C12H22Br2MgN10O6 in P-1 by r2SCAN+rVV10 => electrons per atom (filled shells, H 1s) 0.5, band centre from the valence band top (filled shells, H 1s) -6.44 eV, electrons per atom (filled shells, Br 4p) 5.7, band centre from the valence band top (filled shells, Br 4p) -0.45 eV
Ba2Ru2As2N in C2/m by r²SCAN => states at the Fermi level 0.46 per eV per atom
NiPtP in Pmn21 by r²SCAN => permittivity at 633 nm (ε1) 1.6, permittivity at 633 nm (ε2) 19
Y3Ir2Al9 in Immm by r²SCAN => unscreened plasma energy of free electrons 2.84 eV, least unscreened plasma energy over polarisations 2.59 eV, lowest plasmon 15.85 eV, plasmonic quality −ε1/ε2 at 633 nm 0.08, sunlight absorbed by an opaque piece 43 %, daylight through a 10 nm film 21 %
Rb2FeF5 in Pnma by r2SCAN+U => mean Bader basin volume (Rb) 24.4 Å³, mean Bader basin volume (Fe) 7.3 Å³, mean Bader basin volume (F) 15.0 Å³
Eu3AlVS7 in P63 by r²SCAN => mean Bader charge (Eu) 1.74 e, mean Bader charge (Al) 2.36 e, mean Bader charge (V) 1.54 e, mean Bader charge (S) -1.30 e
LiTl2Np3O12 in R-3m by r²SCAN => mean Bader basin volume (Li) 2.9 Å³, mean Bader basin volume (Tl) 35.5 Å³, mean Bader basin volume (Np) 13.3 Å³, mean Bader basin volume (O) 15.8 Å³
Ba3SrCu in P21/m by r²SCAN => states at the Fermi level 0.73 per eV per atom